We ran transition-state theory on HSE06-D3(BJ)//r²SCAN+rVV10 on the reaction O-H* + MoO2Cl2 → O-MoO2Cl* + HCl at a full inhibitor layer of dichlorodimethylsilane (bound by SiMe2Cl2 + H* → SiC2H6Cl* + HCl; 2.8 per nm²), less one molecule per cell, on amorphous SiO2 with 4.1×10¹⁴ OH/cm² (1.45 nm² cell, gas at 10 Pa) (remark: not checked against measurements; one patch of a glass that a learned potential made; the slab has a lower form; with estimated vibrations) and found that its log10 of the net rate per site in s⁻¹, ignoring competing reactions (250 °C) is -1.7, its log10 of the net rate per site in s⁻¹, ignoring competing reactions (400 °C) is -1.5 and its log10 of the net rate per site in s⁻¹, ignoring competing reactions (550 °C) is -1.3. We ran transition-state theory on rev-vdW-DF2//r²SCAN+rVV10 on the reaction N-H* + MoCl5 → N-MoCl4* + HCl at a full inhibitor layer of octylphosphonic acid (bound by OctPO3H2 + NH2* → PC8H18O3* + NH3; 4.3 per nm²), less one molecule per cell, on a-Si3N4 with an areal density of 4.3 per nm² for NH2 and 4.3 per nm² for NH (1.16 nm² cell, gas at 10 Pa) (remark: not checked against measurements; a higher saddle may lie on the way; from a constrained structure, not a true saddle; its edge-sharing tetrahedra may be unusually reactive; one patch of a glass that a learned potential made; the reference layer relaxed to a lower form; the slab has a lower form; with estimated vibrations) and found that its log10 of the net rate per site in s⁻¹, ignoring competing reactions (250 °C) is -32.1, its log10 of the net rate per site in s⁻¹, ignoring competing reactions (400 °C) is -25.4 and its log10 of the net rate per site in s⁻¹, ignoring competing reactions (550 °C) is -21.1.